Formula & System & Theory & Remark & Harmonic wavenumber (intensity-weighted mean) [cm-1] \\
\hline
α-cristobalite SiO2(101) with 4.9 single silanols per nm² & band of the bend of OH bonded to Si (mixed with the Si-O stretch of OH bonded to Si; motion of the slab's own bonds; the lower in wavenumber of 2 such; 3 modes per cell) at the reacting site after the step Zn-O-H* + HfCl4 → Zn-O-HfCl3* + HCl (earlier: ZnMe2 binds at O-H and loses Me as CH4, then H2O replaces the grafted group's Me with OH, releasing CH4), 1.6 nm² cell & rev-vdW-DF2 & such values missed their lab check in r2SCAN+rVV10; the product may have lower forms & 887 \\